DFT results

compound; space group; method; result
intermetallic RhPtAu2; P4mm, #99; r2SCAN; "average net Bader charge per Rh atom 0.23 e; average net Bader charge per Pt atom -0.13 e; average net Bader charge per Au atom -0.05 e"
intermetallic MnAu3Ga; Cmcm, #63; r2SCAN; "average net Bader charge per Mn atom 1.03 e; average net Bader charge per Au atom -0.56 e; average net Bader charge per Ga atom 0.65 e"
YRu2BC; Cmcm, #63; r2SCAN; "average net Bader charge per Y atom 1.83 e; average net Bader charge per Ru atom -0.05 e; average net Bader charge per B atom -0.46 e; average net Bader charge per C atom -1.27 e"
barium silver germanide (BaAgGe); Imm2, #44; r2SCAN; "average net Bader charge per Ba atom 1.22 e; average net Bader charge per Ag atom -0.47 e; average net Bader charge per Ge atom -0.75 e"
MnCu7Al4; P-1; r2SCAN; "average net Bader charge per Mn atom 0.23 e; average net Bader charge per Cu atom -0.77 e; average net Bader charge per Al atom 1.29 e"
intermetallic Rh2Ga3; I4/mmm, #139; r2SCAN; "average net Bader charge per Rh atom -0.70 e; average net Bader charge per Ga atom 0.47 e"
intermetallic NbCu3; Pmmn, #59; r2SCAN; "average net Bader charge per Nb atom 1.18 e; average net Bader charge per Cu atom -0.39 e"
thallium actinium neptunium telluride (Tl3Ac2NpTe6); C2/m, #12; r2SCAN+rVV10; "average net Bader charge per Tl atom 0.49 e; average net Bader charge per Ac atom 1.89 e; average net Bader charge per Np atom 1.67 e; average net Bader charge per Te atom -1.15 e"
lanthanum palladium aluminum germanide (La2Pd4Al3Ge); P-4m2, #115; r2SCAN; "average net Bader charge per La atom 1.58 e; average net Bader charge per Pd atom -1.80 e; average net Bader charge per Al atom 1.42 e; average net Bader charge per Ge atom -0.22 e"
YNi5Al; Pnma; r2SCAN; "average net Bader charge per Y atom 1.67 e; average net Bader charge per Ni atom -0.64 e; average net Bader charge per Al atom 1.54 e"
RbV3O6(SeO3)2; P63, #173; r2SCAN; "average net Bader charge per Rb atom 0.92 e; average net Bader charge per V atom 2.32 e; average net Bader charge per Se atom 2.15 e; average net Bader charge per O atom -1.02 e"
ordered CsI0.8Cl0.2; Immm, #71; r2SCAN+rVV10; "average net Bader charge per Cs atom 0.82 e; average net Bader charge per I atom -0.81 e; average net Bader charge per Cl atom -0.87 e"
francium thallium chloride (FrTl3Cl8); P-3m1, #164; r2SCAN+rVV10; "average net Bader charge per Fr atom 0.90 e; average net Bader charge per Tl atom 1.16 e; average net Bader charge per Cl atom -0.55 e"
sodium magnesium oxide (Na2MgO2); P21/c, #14; r2SCAN; "average net Bader charge per Na atom 0.84 e; average net Bader charge per Mg atom 1.71 e; average net Bader charge per O atom -1.69 e"
sodium lead copper chloride (NaPbCu2Cl6); P1, #1; r2SCAN+U+rVV10; "average net Bader charge per Na atom 0.89 e; average net Bader charge per Pb atom 1.36 e; average net Bader charge per Cu atom 0.85 e; average net Bader charge per Cl atom -0.66 e"
thallium uranium zirconium oxide (Tl2UZrO6); Fm-3m, #225; r2SCAN; "average net Bader charge per Tl atom 0.76 e; average net Bader charge per U atom 3.00 e; average net Bader charge per Zr atom 2.69 e; average net Bader charge per O atom -1.20 e"
cesium silver technetium chloride (CsAg2TcCl8); P-1, #2; r2SCAN+rVV10; "average net Bader charge per Cs atom 0.89 e; average net Bader charge per Ag atom 0.74 e; average net Bader charge per Tc atom 1.72 e; average net Bader charge per Cl atom -0.51 e"
C5H6Cl2HgI2N2; P-1; r2SCAN+rVV10; "average net Bader charge per Hg atom 0.52 e; average net Bader charge per C atom 0.55 e; average net Bader charge per N atom -1.31 e; average net Bader charge per H atom 0.08 e; average net Bader charge per I atom -0.42 e; average net Bader charge per Cl atom -0.15 e"
chromium titanium tantalum oxide (CrTiTaO6); P-31c, #163; r2SCAN+U; "average net Bader charge per Cr atom 1.97 e; average net Bader charge per Ti atom 2.36 e; average net Bader charge per Ta atom 2.99 e; average net Bader charge per O atom -1.22 e"
CsHgSbCl6; P312; r2SCAN+rVV10; "average net Bader charge per Cs atom 0.90 e; average net Bader charge per Hg atom 0.98 e; average net Bader charge per Sb atom 1.71 e; average net Bader charge per Cl atom -0.60 e"
Zr(IO3)4; P4/n; r2SCAN+rVV10; "average net Bader charge per Zr atom 2.76 e; average net Bader charge per I atom 2.74 e; average net Bader charge per O atom -1.14 e"
C7H6N4S; P-1; r2SCAN+rVV10; "average net Bader charge per C atom 0.41 e; average net Bader charge per H atom 0.06 e; average net Bader charge per N atom -1.05 e; average net Bader charge per S atom 0.92 e"
intermetallic Mn3Ir; P4/mmm, #123; r2SCAN; "average net Bader charge per Mn atom 0.52 e; average net Bader charge per Ir atom -1.55 e"
demicheleite-(I) (bismuth thioiodide); -; r2SCAN+rVV10; "average net Bader charge per Bi atom 1.29 e; average net Bader charge per S atom -0.82 e; average net Bader charge per I atom -0.47 e"
sodium calcium ruthenium oxide (Na2CaRuO4); Imma, #74; r2SCAN; "average net Bader charge per Na atom 0.87 e; average net Bader charge per Ca atom 1.52 e; average net Bader charge per Ru atom 1.74 e; average net Bader charge per O atom -1.25 e"
intermetallic LaRh4Bi; F-43m, #216; r2SCAN; "average net Bader charge per La atom 1.44 e; average net Bader charge per Rh atom -0.46 e; average net Bader charge per Bi atom 0.39 e"
BaGdAuSe2S; Cmcm, #63; r2SCAN+rVV10; "average net Bader charge per Ba atom 1.46 e; average net Bader charge per Gd atom 1.87 e; average net Bader charge per Au atom -0.16 e; average net Bader charge per Se atom -1.06 e; average net Bader charge per S atom -1.05 e"
Er6Co2Ga; Immm; r2SCAN; "average net Bader charge per Er atom 0.96 e; average net Bader charge per Co atom -1.81 e; average net Bader charge per Ga atom -2.14 e"
intermetallic Y3Pt2Ga9; Immm, #71; r2SCAN; "average net Bader charge per Y atom 1.65 e; average net Bader charge per Pt atom -1.47 e; average net Bader charge per Ga atom -0.22 e"
SrZrNbIr2; I-4m2; r2SCAN; "average net Bader charge per Sr atom 1.35 e; average net Bader charge per Zr atom 1.52 e; average net Bader charge per Nb atom 1.06 e; average net Bader charge per Ir atom -1.96 e"
CuMgTi(PO4)3; R3c, #161; r2SCAN; "average net Bader charge per Cu atom 1.62 e; average net Bader charge per Mg atom 1.80 e; average net Bader charge per Ti atom 2.44 e; average net Bader charge per P atom 3.90 e; average net Bader charge per O atom -1.46 e"
intermetallic CaIr4Sn6; I-42m, #121; r2SCAN; "average net Bader charge per Ca atom 1.44 e; average net Bader charge per Ir atom -1.21 e; average net Bader charge per Sn atom 0.57 e"